DFT results

TASK predicts that a Cd dopant on an In site (Cd_In) (site 1 of 5) in Sn3In5Au4 (R3m, rhombohedral) (x_Cd = 20%) has an average DOS within approximately ±0.4 eV of the Fermi level of 0.295 states/eV per atom.
r2SCAN+SOC predicts that a Hf dopant on a Zr site (Hf_Zr) in Zr2NaAsTe2 (R-3m, rhombohedral) (1 out of 8) has an average DOS within approximately ±0.4 eV of the Fermi level of 0.293 states/eV per atom.
r2SCAN meta-GGA predicts that the (101) facet of RuCr2V3 (P4/mmm, tetragonal) (t_film = 5.5 Å) has an average DOS within approximately ±0.2 eV of the Fermi level of 0.929 states/eV per atom.
DFT (PBEsol) gives PrCu2P2 (P4/nmm) an average DOS within approximately ±0.4 eV of the Fermi level of 1.363 states/eV per atom, a spin polarization around the Fermi energy of 82.82 % and a largest atomic spin magnetic moment of 1.983 μ_B.
r2SCAN meta-GGA predicts that a neutral Hf-on-Sn antisite in HfSn2SiO8 (Immm) (24-atom cell, from the pure elements) (remark: doubtful) has a formation energy of -5.82 eV.
HSE06 hybrid DFT gives NbYN2 (Pnma, orthorhombic) a calculated Eg of 0.00 eV.
DFT-LDA predicts that the (100) surface of Ba4PBiO (I4mm) (7.7 Å film) has a vacuum work function of 1.70 eV.
r2SCAN meta-GGA predicts that a neutral H interstitial in Pu2O3 (P-3m1) (30-atom cell) (remark: doubtful) has an average DOS within approximately ±0.4 eV of the Fermi level of 0.787 states/eV per atom and a spin polarization around the Fermi energy of 100 %.